SrAl2SnO6 in I-42m, #121 was studied in r2SCAN, where its hole mass (harmonic mean over directions) equals 1.271 m_e.

InGaAlN3 in Cm, #8 was studied in PET-OMat-S+D3(BJ) (machine-learned potential), where its shear modulus (Hill average) equals 88.44 GPa and its Young's modulus (Hill average) equals 224.6 GPa.